Simulation summary

formula; symmetry; case; theory; work function [eV]
Nb3WSe8; Cm; two-dimensional (2D) nanosheet, 2-layer-thick film; r²SCAN; 5.6